compound & symmetry & system & functional & volume per atom [Å^3/atom] \\
\hline
Sn5O6 & P21/c & - & PBE+D3(BJ) & 17.5 \\
ordered Ga0.5Al0.5N & P3m1 & +2% biaxial strain parallel to (0001) & PET-OMAD-S+D3(BJ) (machine-learned potential) & 11.0 \\